Relaxed structures from a DFT study of Zn at the coincidence interface of Ru(0001) with N-terminated wurtzite AlN(000-1)

They can include metastable forms and reference structures, such as a clean host or a free molecule. Learned potentials proposed many of the starting structures, and made any amorphous part.

A periodic cell (Al36N36Ru83Zn), relaxed in r2SCAN with the first 30 atoms held:
156
Lattice="8.1129 4.684 0 -8.1129 4.684 0 0 0 25.2926" pbc="T T T"
N 0.906 1.561 21.113
N -1.788 3.129 21.113
N 3.62 3.129 21.113
N -4.504 4.696 21.113
N 0.905 4.696 21.113
N 6.314 4.696 21.113
N -1.799 6.245 21.113
N 3.61 6.245 21.113
N 0.916 7.813 21.113
Al -2.707 1.585 21.735
Al 2.702 1.585 21.735
Al -5.381 3.128 21.735
Al 0.028 3.128 21.735
Al -2.707 4.673 21.735
Al 2.701 4.673 21.735
Al -0.002 6.269 21.735
Al -2.676 7.812 21.735
Al -0.003 9.357 21.735
Ru 0.454 0.797 24.233
Ru -3.598 3.129 24.205
Ru -0.901 3.12 24.233
Ru 1.81 3.129 24.205
Ru 4.508 3.12 24.233
Ru -4.94 5.469 24.233
Ru -2.25 5.481 24.233
Ru 0.469 5.469 24.233
Ru 3.159 5.481 24.233
Ru 5.878 5.469 24.233
Ru -0.894 7.813 24.205
Ru 1.803 7.804 24.233
Ru -0.893 1.567 1.023
Ru 1.834 1.573 1.012
Ru -4.958 3.887 1.017
Ru -2.261 3.928 1.017
Ru 0.453 3.887 1.013
Ru 3.146 3.926 1.012
Ru 5.86 3.889 1.017
Ru -3.597 6.251 1.023
Ru -0.872 6.256 1.016
Ru 1.812 6.251 1.023
Ru 4.539 6.256 1.017
Ru 0.444 8.61 1.017
Ru 0.466 0.794 3.129
Ru -3.597 3.129 3.136
Ru -0.899 3.129 3.13
Ru 4.507 3.129 3.129
Ru -4.946 5.465 3.13
Ru -2.241 5.478 3.134
Ru 0.463 5.463 3.128
Ru 3.168 5.476 3.13
Ru 5.872 5.465 3.133
Ru -0.892 7.813 3.136
Ru 1.804 7.812 3.134
Ru 1.812 3.129 3.154
Ru -0.892 1.566 5.285
Ru 1.812 1.563 5.275
Ru -4.95 3.905 5.273
Ru -2.249 3.909 5.273
Ru 0.454 3.91 5.275
Ru 3.166 3.911 5.275
Ru 5.869 3.911 5.272
Ru 1.811 6.25 5.285
Ru -3.597 6.251 5.286
Ru -0.895 6.252 5.273
Ru 4.518 6.253 5.274
Ru 0.459 8.59 5.273
Ru 0.447 0.776 7.41
Ru -3.597 3.129 7.431
Ru -0.891 3.125 7.415
Ru 1.812 3.128 7.419
Ru 4.53 3.122 7.409
Ru -4.946 5.473 7.414
Ru -2.252 5.466 7.434
Ru 0.458 5.486 7.409
Ru 3.162 5.471 7.415
Ru 5.87 5.479 7.434
Ru -0.893 7.812 7.431
Ru 1.819 7.806 7.434
Ru 1.788 1.569 9.494
Ru -4.946 3.935 9.548
Ru -2.225 3.894 9.548
Ru 0.474 3.929 9.494
Ru 3.174 3.886 9.495
Ru 5.878 3.941 9.544
Ru -0.924 6.242 9.545
Ru 4.494 6.241 9.548
Ru 0.483 8.568 9.544
Ru -0.879 1.578 9.567
Ru 1.815 6.233 9.568
Ru -3.612 6.255 9.568
Ru -0.893 7.813 11.55
Ru 0.386 0.654 11.612
Ru -3.598 3.13 11.558
Ru -0.728 3.131 11.614
Ru 4.668 3.129 11.612
Ru -2.323 5.348 11.616
Ru 3.085 5.328 11.615
Ru -5.034 5.613 11.615
Ru 0.383 5.601 11.613
Ru 5.802 5.601 11.617
Ru 1.958 7.804 11.615
Zn 1.812 3.129 11.666
N 0.012 0.023 13.688
N -2.685 1.553 13.681
N -0.016 3.125 13.704
N 5.396 3.125 13.689
N -2.693 4.709 13.681
N 2.718 4.71 13.703
N -5.39 6.234 13.704
N 0.018 6.237 13.688
N 2.692 7.807 13.681
Al 0.911 1.573 14.247
Al -1.802 3.13 14.24
Al 3.605 3.129 14.246
Al -4.5 4.685 14.241
Al 0.91 4.683 14.247
Al 6.318 4.683 14.242
Al -1.793 6.256 14.242
Al 3.615 6.254 14.241
Al 0.901 7.814 14.241
N -1.805 3.129 16.148
N -4.498 4.682 16.148
N 6.319 4.685 16.147
N -1.793 6.255 16.148
N 3.617 6.257 16.148
N 0.903 7.813 16.147
N 0.91 1.57 16.152
N 3.608 3.128 16.152
N 0.91 4.686 16.152
Al 0.007 0.007 16.727
Al -2.697 1.566 16.727
Al -5.403 3.128 16.727
Al 0.003 3.128 16.725
Al 5.413 3.128 16.727
Al -2.698 4.691 16.727
Al 2.713 4.692 16.725
Al -5.4 6.248 16.725
Al 0.008 6.25 16.727
N 0.006 0.004 18.629
N -2.697 1.568 18.629
N 2.711 1.567 18.628
N -5.401 3.128 18.629
N 0.007 3.128 18.628
N 5.417 3.128 18.629
N -2.698 4.689 18.629
N 2.711 4.689 18.628
N 0.006 6.252 18.629
Al 0.907 1.565 19.207
Al -1.793 3.128 19.208
Al 3.615 3.128 19.207
Al -4.502 4.692 19.208
Al 0.907 4.692 19.207
Al 6.316 4.692 19.209
Al -1.797 6.249 19.209
Al 3.612 6.248 19.208
Al 0.911 7.812 19.209

A periodic cell (Al36N36Ru83Zn), relaxed in r2SCAN with the first 30 atoms held:
156
Lattice="8.1129 4.684 0 -8.1129 4.684 0 0 0 25.2926" pbc="T T T"
N 0.906 1.561 21.113
N -1.788 3.129 21.113
N 3.62 3.129 21.113
N -4.504 4.696 21.113
N 0.905 4.696 21.113
N 6.314 4.696 21.113
N -1.799 6.245 21.113
N 3.61 6.245 21.113
N 0.916 7.813 21.113
Al -2.707 1.585 21.735
Al 2.702 1.585 21.735
Al -5.381 3.128 21.735
Al 0.028 3.128 21.735
Al -2.707 4.673 21.735
Al 2.701 4.673 21.735
Al -0.002 6.269 21.735
Al -2.676 7.812 21.735
Al -0.003 9.357 21.735
Ru 0.454 0.797 24.233
Ru -3.598 3.129 24.205
Ru -0.901 3.12 24.233
Ru 1.81 3.129 24.205
Ru 4.508 3.12 24.233
Ru -4.94 5.469 24.233
Ru -2.25 5.481 24.233
Ru 0.469 5.469 24.233
Ru 3.159 5.481 24.233
Ru 5.878 5.469 24.233
Ru -0.894 7.813 24.205
Ru 1.803 7.804 24.233
Ru -0.886 1.572 1.016
Ru 1.836 1.576 1.013
Ru -4.952 3.893 1.019
Ru -2.256 3.933 1.017
Ru 0.456 3.894 1.019
Ru 3.155 3.932 1.016
Ru 5.866 3.894 1.018
Ru -3.592 6.257 1.02
Ru -0.866 6.259 1.017
Ru 1.817 6.255 1.02
Ru 4.542 6.261 1.016
Ru 0.45 8.617 1.013
Ru -3.588 3.14 3.137
Ru -0.889 3.139 3.131
Ru 1.821 3.139 3.132
Ru 4.521 3.141 3.135
Ru -4.937 5.472 3.13
Ru -2.228 5.487 3.133
Ru 0.472 5.471 3.134
Ru 3.18 5.487 3.133
Ru 5.882 5.472 3.129
Ru -0.883 7.825 3.132
Ru 1.814 7.825 3.13
Ru 0.476 0.803 3.151
Ru -0.879 1.584 5.272
Ru 1.827 1.583 5.277
Ru -4.934 3.926 5.292
Ru -2.231 3.927 5.276
Ru 0.475 3.925 5.29
Ru 3.181 3.926 5.274
Ru 5.885 3.928 5.289
Ru -3.58 6.267 5.27
Ru -0.879 6.263 5.273
Ru 1.83 6.264 5.268
Ru 4.53 6.266 5.276
Ru 0.475 8.606 5.276
Ru 0.472 0.798 7.428
Ru -3.579 3.149 7.436
Ru -0.867 3.148 7.414
Ru 1.835 3.153 7.413
Ru 4.552 3.151 7.431
Ru -4.924 5.499 7.414
Ru -2.227 5.49 7.424
Ru 0.483 5.502 7.43
Ru 3.181 5.488 7.426
Ru 5.884 5.497 7.415
Ru -0.874 7.835 7.412
Ru 1.844 7.83 7.409
Ru -0.857 1.587 9.535
Ru 1.799 1.577 9.512
Ru -2.195 3.923 9.536
Ru 3.219 3.916 9.533
Ru 0.489 3.955 9.539
Ru -0.886 6.274 9.542
Ru 0.51 8.608 9.529
Ru -4.927 3.972 9.556
Ru 5.92 3.973 9.559
Ru -3.561 6.287 9.552
Ru 1.843 6.275 9.553
Ru 4.512 6.273 9.555
Ru 1.841 3.146 11.545
Ru -3.538 3.196 11.562
Ru -0.722 3.157 11.612
Ru 4.701 3.169 11.623
Ru -2.277 5.396 11.588
Ru 3.106 5.351 11.599
Ru -4.991 5.63 11.594
Ru 0.429 5.632 11.609
Ru 5.786 5.617 11.624
Ru -0.856 7.83 11.58
Ru 2 7.793 11.627
Zn 0.418 0.691 11.744
N -0.041 3.091 13.691
N 5.361 3.095 13.694
N -2.728 4.671 13.652
N 2.686 4.681 13.673
N -5.435 6.214 13.678
N -0.011 6.211 13.681
N 5.401 6.207 13.697
N 2.658 7.78 13.696
N -0.03 9.349 13.713
Al -1.83 3.099 14.236
Al 3.569 3.101 14.236
Al -4.535 4.661 14.225
Al 0.879 4.654 14.233
Al -1.825 6.224 14.232
Al 3.588 6.23 14.239
Al 0.871 7.782 14.247
Al 0.873 1.54 14.263
Al 6.283 4.652 14.254
N -1.825 3.111 16.144
N 3.581 3.109 16.144
N -4.52 4.666 16.137
N 0.889 4.664 16.141
N -1.816 6.232 16.138
N 3.594 6.235 16.145
N 0.887 1.549 16.157
N 6.292 4.663 16.157
N 0.882 7.789 16.154
Al -0.018 3.112 16.726
Al -2.72 4.672 16.724
Al 2.69 4.673 16.725
Al -5.42 6.23 16.726
Al -0.013 6.228 16.725
Al 5.394 6.231 16.726
Al -2.724 7.79 16.725
Al 2.689 7.793 16.723
Al -0.017 9.351 16.728
N -0.005 3.118 18.627
N -2.71 4.678 18.625
N 2.699 4.678 18.627
N -5.414 6.24 18.627
N -0.007 6.239 18.626
N 5.403 6.242 18.628
N -2.71 7.799 18.627
N 2.701 7.802 18.626
N -0.006 9.361 18.629
Al 0.896 1.554 19.208
Al -1.804 3.119 19.209
Al 3.604 3.118 19.209
Al -4.513 4.682 19.21
Al 0.896 4.682 19.209
Al 6.304 4.682 19.208
Al -1.808 6.238 19.21
Al 3.601 6.239 19.209
Al 0.901 7.802 19.208

A periodic cell (Al36N36Ru83Zn), relaxed in r2SCAN with the first 30 atoms held:
156
Lattice="8.1129 4.684 0 -8.1129 4.684 0 0 0 25.2926" pbc="T T T"
N 0.906 1.561 21.113
N -1.788 3.129 21.113
N 3.62 3.129 21.113
N -4.504 4.696 21.113
N 0.905 4.696 21.113
N 6.314 4.696 21.113
N -1.799 6.245 21.113
N 3.61 6.245 21.113
N 0.916 7.813 21.113
Al -2.707 1.585 21.735
Al 2.702 1.585 21.735
Al -5.381 3.128 21.735
Al 0.028 3.128 21.735
Al -2.707 4.673 21.735
Al 2.701 4.673 21.735
Al -0.002 6.269 21.735
Al -2.676 7.812 21.735
Al -0.003 9.357 21.735
Ru 0.454 0.797 24.233
Ru -3.598 3.129 24.205
Ru -0.901 3.12 24.233
Ru 1.81 3.129 24.205
Ru 4.508 3.12 24.233
Ru -4.94 5.469 24.233
Ru -2.25 5.481 24.233
Ru 0.469 5.469 24.233
Ru 3.159 5.481 24.233
Ru 5.878 5.469 24.233
Ru -0.894 7.813 24.205
Ru 1.803 7.804 24.233
Ru -0.89 1.567 1.017
Ru 1.837 1.571 1.018
Ru -4.954 3.889 1.015
Ru -2.257 3.927 1.023
Ru 0.453 3.888 1.014
Ru 3.151 3.927 1.019
Ru 5.862 3.889 1.018
Ru -3.594 6.25 1.017
Ru -0.869 6.255 1.013
Ru 1.813 6.251 1.021
Ru 4.541 6.256 1.013
Ru 0.448 8.611 1.019
Ru 0.471 0.793 3.132
Ru -3.592 3.128 3.139
Ru -0.893 3.13 3.135
Ru 1.818 3.13 3.136
Ru 4.514 3.13 3.133
Ru -4.939 5.464 3.14
Ru -2.233 5.479 3.137
Ru 0.465 5.463 3.14
Ru 3.175 5.477 3.132
Ru 5.876 5.466 3.14
Ru -0.887 7.813 3.135
Ru 1.81 7.814 3.132
Ru -0.88 1.561 5.269
Ru 1.821 1.567 5.284
Ru -4.95 3.911 5.275
Ru -2.237 3.91 5.297
Ru 0.476 3.911 5.273
Ru 3.171 3.909 5.277
Ru 5.877 3.913 5.281
Ru 4.521 6.242 5.276
Ru -3.592 6.259 5.271
Ru -0.88 6.258 5.277
Ru 1.82 6.25 5.273
Ru 0.467 8.594 5.275
Ru 0.467 0.783 7.427
Ru -3.591 3.132 7.371
Ru -0.873 3.127 7.371
Ru 1.823 3.131 7.431
Ru 4.535 3.129 7.427
Ru -4.936 5.483 7.43
Ru -2.238 5.466 7.376
Ru 0.476 5.48 7.433
Ru 3.168 5.465 7.427
Ru 5.883 5.483 7.432
Ru -0.881 7.82 7.424
Ru 1.824 7.81 7.425
Ru -4.933 3.945 9.544
Zn -2.197 3.88 9.495
Ru -0.894 6.238 9.541
Ru -0.873 1.563 9.577
Ru 1.794 1.559 9.55
Ru 0.482 3.947 9.558
Ru 3.204 3.886 9.55
Ru 5.887 3.937 9.551
Ru -3.576 6.243 9.568
Ru 4.51 6.237 9.55
Ru 1.835 6.261 9.573
Ru 0.499 8.572 9.551
Ru -3.563 3.118 11.535
Ru 0.397 0.653 11.623
Ru 1.834 3.123 11.561
Ru 4.684 3.116 11.622
Ru -2.294 5.309 11.621
Ru 3.108 5.34 11.621
Ru -5.007 5.6 11.616
Ru 0.406 5.608 11.618
Ru 5.808 5.59 11.622
Ru -0.875 7.8 11.558
Ru 1.989 7.818 11.63
Ru -0.731 3.143 11.68
N -0.005 0.022 13.691
N -0.025 3.116 13.694
N 5.38 3.125 13.691
N -2.715 4.693 13.716
N 2.702 4.709 13.683
N -5.403 6.238 13.688
N 0 6.236 13.685
N 5.413 6.235 13.685
N 2.661 7.81 13.705
Al 0.902 1.563 14.246
Al 3.592 3.13 14.24
Al -4.518 4.679 14.246
Al 0.896 4.686 14.237
Al 6.303 4.682 14.244
Al -1.817 6.246 14.227
Al 3.6 6.263 14.237
Al 0.878 7.811 14.247
Al -1.826 3.124 14.253
N 0.901 1.569 16.149
N 3.595 3.129 16.146
N 0.899 4.683 16.143
N 6.307 4.684 16.149
N -1.804 6.255 16.143
N 3.605 6.255 16.145
N -1.81 3.124 16.154
N -4.513 4.683 16.153
N 0.887 7.811 16.152
Al -0.004 0.006 16.729
Al 2.703 1.565 16.728
Al -0.004 3.127 16.729
Al 5.403 3.125 16.724
Al -2.708 4.692 16.722
Al 2.701 4.691 16.725
Al -0.006 6.247 16.725
Al 5.405 6.247 16.729
Al 2.696 7.811 16.726
N 0 0.005 18.63
N -2.704 1.566 18.63
N 2.705 1.568 18.629
N -5.408 3.127 18.628
N 0.003 3.128 18.629
N 5.41 3.127 18.627
N -2.704 4.688 18.626
N 2.704 4.689 18.627
N 0 6.25 18.628
Al 0.902 1.564 19.21
Al -1.799 3.128 19.207
Al 3.61 3.128 19.208
Al -4.507 4.691 19.207
Al 0.902 4.692 19.209
Al 6.31 4.691 19.209
Al -1.803 6.247 19.208
Al 3.605 6.248 19.209
Al 0.905 7.811 19.208

A periodic cell (Al36N36Ru83Zn), relaxed in r2SCAN with the first 30 atoms held:
156
Lattice="8.1129 4.684 0 -8.1129 4.684 0 0 0 25.2926" pbc="T T T"
N 0.906 1.561 21.113
N -1.788 3.129 21.113
N 3.62 3.129 21.113
N -4.504 4.696 21.113
N 0.905 4.696 21.113
N 6.314 4.696 21.113
N -1.799 6.245 21.113
N 3.61 6.245 21.113
N 0.916 7.813 21.113
Al -2.707 1.585 21.735
Al 2.702 1.585 21.735
Al -5.381 3.128 21.735
Al 0.028 3.128 21.735
Al -2.707 4.673 21.735
Al 2.701 4.673 21.735
Al -0.002 6.269 21.735
Al -2.676 7.812 21.735
Al -0.003 9.357 21.735
Ru 0.454 0.797 24.233
Ru -3.598 3.129 24.205
Ru -0.901 3.12 24.233
Ru 1.81 3.129 24.205
Ru 4.508 3.12 24.233
Ru -4.94 5.469 24.233
Ru -2.25 5.481 24.233
Ru 0.469 5.469 24.233
Ru 3.159 5.481 24.233
Ru 5.878 5.469 24.233
Ru -0.894 7.813 24.205
Ru 1.803 7.804 24.233
Ru -0.893 1.568 1.025
Ru 1.833 1.573 1.013
Ru -4.957 3.888 1.018
Ru -2.261 3.928 1.013
Ru 0.45 3.888 1.013
Ru 3.147 3.928 1.018
Ru 5.86 3.889 1.014
Ru -3.597 6.252 1.022
Ru -0.871 6.258 1.017
Ru 1.811 6.252 1.024
Ru 4.539 6.257 1.012
Ru 0.443 8.613 1.013
Ru 0.467 0.794 3.136
Ru -3.595 3.13 3.143
Ru -0.901 3.134 3.135
Ru 1.809 3.13 3.143
Ru 4.508 3.132 3.131
Ru -4.947 5.465 3.13
Ru -2.238 5.479 3.131
Ru 0.461 5.465 3.133
Ru 3.17 5.479 3.134
Ru 5.869 5.464 3.136
Ru -0.892 7.817 3.142
Ru 1.803 7.816 3.133
Ru -0.893 1.569 5.292
Ru 1.818 1.569 5.276
Ru -4.95 3.911 5.283
Ru -2.249 3.917 5.275
Ru 0.463 3.918 5.274
Ru 3.162 3.911 5.283
Ru 5.863 3.905 5.275
Ru -3.598 6.253 5.267
Ru -0.893 6.254 5.284
Ru 1.81 6.252 5.274
Ru 4.507 6.254 5.275
Ru 0.462 8.588 5.275
Ru 0.458 0.789 7.372
Ru -3.6 3.129 7.433
Ru -0.892 3.131 7.372
Ru 1.809 3.134 7.433
Ru 4.516 3.125 7.421
Ru -4.944 5.478 7.421
Ru -2.252 5.476 7.421
Ru 0.461 5.481 7.431
Ru 3.156 5.472 7.431
Ru 5.867 5.475 7.372
Ru -0.89 7.815 7.432
Ru 1.816 7.81 7.43
Zn -0.893 1.57 9.499
Ru 1.788 1.568 9.544
Ru -4.95 3.946 9.546
Ru -2.231 3.894 9.543
Ru 3.192 3.896 9.548
Ru 5.877 3.935 9.541
Ru -0.922 6.239 9.548
Ru 0.46 3.932 9.558
Ru 4.497 6.248 9.56
Ru -3.597 6.254 9.566
Ru 1.811 6.254 9.569
Ru 0.475 8.585 9.56
Ru -3.613 3.146 11.562
Ru -0.719 3.074 11.649
Ru 1.828 3.142 11.561
Ru 4.672 3.129 11.614
Ru -2.325 5.339 11.616
Ru 3.087 5.353 11.617
Ru -5.025 5.611 11.616
Ru 0.391 5.601 11.617
Ru -0.897 7.8 11.561
Ru 1.954 7.811 11.615
Ru 0.323 0.667 11.653
Ru 5.83 5.654 11.652
N 0.017 0.021 13.704
N -2.684 1.549 13.705
N -0.01 3.125 13.703
N 5.401 3.12 13.687
N -2.693 4.706 13.687
N 2.717 4.704 13.684
N -5.385 6.237 13.689
N 0.022 6.237 13.686
N 2.697 7.805 13.684
Al 0.921 1.571 14.246
Al -1.803 3.133 14.245
Al 3.61 3.128 14.239
Al -4.498 4.683 14.239
Al 0.912 4.685 14.242
Al 6.319 4.676 14.245
Al -1.79 6.252 14.24
Al 3.617 6.253 14.242
Al 0.907 7.81 14.242
N -1.801 3.129 16.15
N 3.609 3.129 16.146
N -4.497 4.683 16.146
N 0.912 4.684 16.148
N -1.791 6.253 16.146
N 3.617 6.253 16.147
N 0.906 7.811 16.147
N 0.915 1.571 16.15
N 6.321 4.681 16.15
Al 0.01 0.006 16.727
Al -2.695 1.564 16.726
Al -5.402 3.127 16.727
Al 0.006 3.128 16.726
Al 5.415 3.126 16.727
Al -2.696 4.691 16.727
Al 2.713 4.69 16.727
Al -5.398 6.249 16.727
Al 0.01 6.248 16.727
N 0.008 0.004 18.628
N -2.697 1.567 18.628
N 2.713 1.567 18.628
N -5.4 3.128 18.628
N 0.009 3.128 18.628
N 5.417 3.127 18.628
N -2.697 4.689 18.628
N 2.712 4.688 18.628
N 0.008 6.251 18.628
Al 0.908 1.564 19.209
Al -1.792 3.128 19.209
Al 3.617 3.128 19.209
Al -4.501 4.691 19.209
Al 0.908 4.691 19.209
Al 6.317 4.691 19.209
Al -1.796 6.248 19.209
Al 3.613 6.248 19.209
Al 0.912 7.812 19.209

A slab (Al36N36Ru84Zn, net moment 3.8 μB), relaxed in r2SCAN with the first 30 atoms held:
157
Lattice="8.1129 4.684 0 -8.1129 4.684 0 0 0 36.14" pbc="T T F"
N 0.907 1.561 13.848
N -1.787 3.129 13.848
N 3.621 3.129 13.848
N -4.502 4.696 13.848
N 0.906 4.696 13.848
N 6.315 4.696 13.848
N -1.798 6.245 13.848
N 3.611 6.245 13.848
N 0.917 7.813 13.848
Al -2.706 1.585 14.47
Al 2.703 1.585 14.47
Al -5.38 3.128 14.47
Al 0.029 3.128 14.47
Al -2.706 4.672 14.47
Al 2.702 4.672 14.47
Al -0.001 6.269 14.47
Al -2.675 7.812 14.47
Al -0.002 9.356 14.47
Ru -3.597 3.128 16.94
Ru 1.811 3.128 16.94
Ru -0.893 7.812 16.94
Ru 0.455 0.797 16.967
Ru -0.9 3.12 16.967
Ru 4.509 3.12 16.967
Ru -4.939 5.469 16.967
Ru -2.249 5.481 16.967
Ru 0.47 5.468 16.967
Ru 3.16 5.481 16.967
Ru 5.879 5.468 16.967
Ru 1.804 7.804 16.967
Zn -0.905 1.589 5.306
N -0.03 0.073 6.429
N -2.601 1.556 6.435
N -0.029 3.041 6.435
N 2.721 4.675 6.5
N -5.391 3.122 6.604
N -2.69 4.679 6.553
N 0.01 6.24 6.604
N -5.388 6.239 6.675
N -2.691 7.796 6.676
Al 0.94 4.606 6.864
Al 3.673 6.183 6.864
Al 0.871 7.88 6.915
Al -1.824 3.181 7.04
Al 3.59 3.17 6.981
Al -4.423 4.686 6.994
Al -1.828 6.184 6.994
Al 0.921 1.562 7.073
Al 6.317 4.678 7.073
N 3.621 3.118 8.933
N -4.514 4.688 8.937
N 0.887 4.68 8.86
N -1.785 6.263 8.937
N 3.635 6.266 8.86
N 0.906 7.821 8.866
N 0.911 1.565 8.965
N -1.789 3.121 8.957
N 6.32 4.688 8.965
Al -5.399 3.117 9.436
Al -2.696 4.689 9.442
Al 2.705 4.704 9.38
Al 0.018 6.245 9.436
Al -2.702 1.576 9.472
Al 0.006 3.137 9.472
Al -8.101 4.684 9.484
Al -5.394 6.25 9.481
Al -2.696 7.806 9.482
N 2.709 4.694 11.341
N -2.702 1.568 11.388
N 2.713 1.569 11.393
N -5.403 3.123 11.364
N 0.014 3.132 11.388
N 5.418 3.128 11.393
N -8.102 4.682 11.39
N -2.698 4.691 11.375
N 0.015 6.254 11.364
Al 0.91 1.566 11.932
Al -1.793 3.132 11.924
Al 3.613 3.137 11.922
Al -4.5 4.689 11.924
Al 0.915 4.696 11.923
Al 6.315 4.692 11.932
Al -1.793 6.246 11.924
Al 3.607 6.244 11.923
Al 0.917 7.807 11.934
Ru -0.892 1.567 19.045
Ru 1.835 1.571 19.042
Ru -4.957 3.887 19.043
Ru -2.26 3.927 19.042
Ru 0.452 3.887 19.043
Ru 3.149 3.927 19.042
Ru 5.861 3.887 19.043
Ru -3.596 6.251 19.045
Ru -0.87 6.255 19.042
Ru 1.812 6.251 19.045
Ru 4.539 6.255 19.042
Ru 0.445 8.611 19.042
Ru 0.465 0.793 21.161
Ru -3.597 3.128 21.162
Ru -0.903 3.129 21.161
Ru 1.811 3.128 21.162
Ru 4.506 3.129 21.161
Ru -4.946 5.461 21.161
Ru -2.239 5.477 21.161
Ru 0.462 5.461 21.161
Ru 3.17 5.477 21.161
Ru 5.871 5.461 21.161
Ru -0.893 7.812 21.162
Ru 1.801 7.813 21.161
Ru -0.894 1.566 23.307
Ru 1.812 1.567 23.308
Ru -4.951 3.906 23.307
Ru -2.247 3.909 23.308
Ru 0.458 3.906 23.307
Ru 3.162 3.909 23.308
Ru 5.866 3.906 23.307
Ru -3.598 6.25 23.307
Ru 1.811 6.25 23.307
Ru -0.892 6.25 23.308
Ru 4.517 6.25 23.308
Ru 0.457 8.593 23.308
Ru 0.458 0.784 25.447
Ru -3.598 3.128 25.447
Ru -0.892 3.127 25.447
Ru 1.811 3.128 25.447
Ru 4.517 3.127 25.447
Ru -4.95 5.47 25.447
Ru -2.246 5.468 25.447
Ru 0.458 5.47 25.447
Ru 3.162 5.468 25.447
Ru 5.867 5.47 25.447
Ru -0.893 7.812 25.447
Ru 1.812 7.811 25.447
Ru -0.891 1.567 27.58
Ru 1.814 1.567 27.581
Ru -4.947 3.909 27.581
Ru -2.243 3.909 27.581
Ru 0.461 3.909 27.581
Ru 3.166 3.91 27.581
Ru 5.87 3.909 27.581
Ru -3.595 6.251 27.58
Ru -0.891 6.251 27.581
Ru 1.813 6.251 27.58
Ru 4.518 6.251 27.581
Ru 0.461 8.594 27.581
Ru 0.462 0.787 29.626
Ru -3.595 3.129 29.626
Ru -0.891 3.129 29.626
Ru 1.813 3.129 29.626
Ru 4.518 3.129 29.626
Ru -4.947 5.47 29.626
Ru -2.242 5.471 29.626
Ru 0.462 5.47 29.626
Ru 3.167 5.471 29.626
Ru 5.87 5.47 29.626
Ru -0.891 7.813 29.626
Ru 1.813 7.813 29.626
